We ran TPSS on KCrS2 (R-3m) (spins ferromagnetic) and found that its net magnetization is 0.75 μ_B/atom.